First-principles data

## W2MoSi6 in C2/m
DFT (PBE) results
shortest distance between two atoms: 2.604 Å

## Ni2Al5 in C2/m
DFT (PBEsol) results
shortest distance between two atoms: 2.455 Å

## TaW in P2/m
r2SCAN meta-GGA results
shortest distance between two atoms: 2.723 Å

## NbAs2 in C2/m
DFT (PBE) results
shortest distance between two atoms: 2.486 Å

## BaPbSn2S4 in C2/m
DFT (PBEsol) results
shortest distance between two atoms: 2.774 Å

## baddeleyite-type NbNO in P21/c
DFT (PBEsol) results
shortest distance between two atoms: 1.986 Å

## ordered Cd0.75Zn0.25Se in Cm
DFT (PBEsol) results
shortest distance between two atoms: 2.463 Å

## TaWGe2Si2 in C2/m
DFT (PBE) results
shortest distance between two atoms: 2.702 Å

## CrPAs in C2/m
DFT (PBEsol) results
shortest distance between two atoms: 2.263 Å

## Cu6Zn in C2/m
DFT (PBEsol) results
shortest distance between two atoms: 2.526 Å

## Au6Ag in C2/m
DFT (PBEsol) results
shortest distance between two atoms: 2.862 Å

## Ta2W2Mo3 in C2/m
r2SCAN meta-GGA results
shortest distance between two atoms: 2.744 Å